Computed values

## hexagonal LiZnSb (P63mc)
r2SCAN+rVV10 results
ρ: 5.37 g/cm^3
formation energy ΔEcp relative to the most competing phases: -53 meV/atom
cohesive energy: 2.46 eV/atom
lab value: density = 5.222 g/cm³ (GaGeLi type)

## Ba₈NiNb₇O₂₈ (No. 8)
HSEsol results
ρ: 4.32 g/cm^3
formation energy ΔEcp relative to the most competing phases: 185 meV/atom